formula; system; functional; remark; result
Co(0001) surface with a monolayer of hydrogen adsorbed at fcc hollow sites; "surface Co atom (bonded to 12 Co; 2.0 Å below the surface's top heavy atom; one of 16 alike)"; r2SCAN ΔSCF on r2SCAN+rVV10 geometries; about the mean of a spin-split line; "Co 2p3/2 relative binding energy (substrate line set to zero) -0.01 eV; initial-state contribution to the substrate-referenced cobalt 2p3/2 binding-energy shift 0.20 eV; relaxation contribution to the Co 2p3/2 chemical shift with respect to the substrate peak -0.21 eV"
uncovered (111) face of CoSi2 with a terminal silicon–cobalt–silicon trilayer; "surface Co atom (bonded to 7 Si, and to C of the adsorbate; 0.7 Å below the adsorbate-free surface's top heavy atom) beside intact adsorbed CO2, θ = 0.91 nm⁻²"; PBEsol ΔSCF on r2SCAN+rVV10 geometries; its lab check passed, but had no case like this; Co 2p3/2 relative binding energy (substrate line set to zero) 0.32 eV